First-principles data

When lead bromochloride (space group Pnma) is calculated with a photodiode's simulation (drift-diffusion, with HSE06's gap and AMSET on r2SCAN's bands), the bandwidth-efficiency product is 0.00 GHz and the QE at 355 nm is 0.00 %. We ran a photodiode's simulation (drift-diffusion, with HSE06's gap and carriers and r2SCAN's spectrum) on stannite CuZn2InS4 (space group I-42m) and found that its bandwidth-efficiency product is 0.00 GHz and its QE at 980 nm is 0.00 %.